amorphous InGaZnO$_{4}$ cooled from the melt at 270 K/ps, O atom (bonded to 2 In, 1 Ga and 1 Zn; 2.69 Å from the defect) at an O vacancy holding one H (charge +1; as H on metal; the missing O was bonded to 2 In and 1 Ga; nearest metals Ga at 1.5 Å, In at 2.2 Å, In at 2.7 Å, Ga at 3.5 Å and Ga at 3.6 Å) by r2SCAN meta-GGA (remark: not checked against measurements; a learned potential made the glass; without the cell's charged background, about 0.2 eV higher per unit of positive charge; with the core hole its sign may differ) -> initial-state O 1s binding-energy shift (relative to its element's mean in the defect-free film) 0.24 eV, initial-state O 1s binding-energy shift (relative to the same atom without the defect) -0.19 eV